Calculated properties

When monoclinic Cd2Mg5O7 (C2/m) is calculated with GGA-PBEsol, the minimum first-shell coordination distance d_min of Mg is 2.050 Å and the longest Mg–X distance (X = first-shell neighbor) is 2.278 Å.

We ran GGA-PBE on monoclinic ordered Mg0.25Zn0.75S0.5Se0.5 (Pm) and found that its minimum first-shell coordination distance d_min of Mg is 2.446 Å and its longest Mg–X distance (X = first-shell neighbor) is 2.534 Å.

When monoclinic GeMgO2 (C2/m) is calculated with rev-vdW-DF2, the minimum first-shell coordination distance d_min of Mg is 2.103 Å and the longest Mg–X distance (X = first-shell neighbor) is 2.168 Å.

When monoclinic ordered Mg0.375Zn0.625O (Pm) is calculated with GGA-PBE, the minimum first-shell coordination distance d_min of Mg is 1.963 Å and the longest Mg–X distance (X = first-shell neighbor) is 2.011 Å.

We ran GGA-PBEsol on monoclinic ordered Mg0.125Zn0.875O (Cm) and found that its minimum first-shell coordination distance d_min of Mg is 1.960 Å and its longest Mg–X distance (X = first-shell neighbor) is 1.977 Å.

We ran GGA-PBEsol on monoclinic MgO2Sn (P2_1/m) and found that its minimum first-shell coordination distance d_min of Mg is 1.994 Å and its longest Mg–X distance (X = first-shell neighbor) is 2.020 Å.